DFT results

A neutral Zr vacancy (7-fold site) in Zr5AlSn3 (P63/mcm) (36-atom cell) was studied in HSE06, where its DOS within ~0.4 eV of E_F equals 0.550 states/eV per atom. Within HSE06, a Ni substitutional on Ru (site 4 of 6) in MoRu₅ (P-6m2, No. 187) (10% Ni substitution) is found to have a DOS within ~0.4 eV of E_F of 0.738 states/eV per atom. A Pt substitutional on Ru (site 1 of 4) in Ru₄Rh (P-3m1, No. 164) (4.17% Pt substitution) was studied in HISS, where its DOS within ~0.4 eV of E_F equals 0.683 states/eV per atom. Within r2SCAN, a neutral vacant Au site in Pd₅AuCu₂ (I4/mmm, No. 139) (cell size N_atoms = 32) is found to have a DOS within ~0.4 eV of E_F of 0.843 states/eV per atom. Within PBEsol, a neutral Ti-on-Sc antisite in ScTi2Al4 (I4/mmm) (28-atom cell) is found to have a DOS within ~0.4 eV of E_F of 0.894 states/eV per atom. A neutral Au interstitial in Sr₃Au₄Al₂ (C2/m, No. 12) (cell size N_atoms = 27) was studied in HSE06, where its DOS within ~0.4 eV of E_F equals 0.418 states/eV per atom. A neutral As-on-Al antisite (4-fold site) in In3AlN2As2 (Pm) (32-atom cell) was studied in LDA, where its DOS within ~0.4 eV of E_F equals 0.111 states/eV per atom. Within OFR2, neutral antisite Ge on the W sublattice in WRu₃Ge₄ (R3, No. 146) (cell size N_atoms = 32) is found to have a DOS within ~0.4 eV of E_F of 0.550 states/eV per atom. Within optB88-vdW, neutral antisite Fe on the Co sublattice in LaFeCoB₂ (I-4m2, No. 119) (cell size N_atoms = 25) is found to have a DOS within ~0.4 eV of E_F of 0.727 states/eV per atom. Within HSE06, a neutral vacant C site in VZrCN (R-3m, No. 166) (cell size N_atoms = 32) (remark: doubtful: the average over energy may be far from the value at the Fermi level itself, and can even change the other way) is found to have a DOS within ~0.4 eV of E_F of 0.314 states/eV per atom. Fe2AlGe (Pm-3m) was studied in r2SCAN+rVV10, where its DOS within ~0.4 eV of E_F equals 0.868 states/eV per atom. Within HSE06, a neutral vacant Nb site (site 3 of 3) in TaNbCN (P3m1, No. 156) (cell size N_atoms = 48) is found to have a DOS within ~0.4 eV of E_F of 0.283 states/eV per atom.